Calculated properties

Crystal  Symmetry  System  Functional  Remark  Equilibrium E$_a$ for N-vacancy-assisted diffusion from the ground-state site, Nb-rich [eV]  Equilibrium activation energy for diffusion by the N vacancy mechanism, relative to its most stable site (N-rich limit) [eV]
NbN  P-6m2  dissolved Au, rich limits set by the pure elements or spontaneous vacancies, ignoring other compounds  RPBE on r²SCAN geometries  the same calculation in r2SCAN missed its lab check; this route is in doubt  7.05  12.78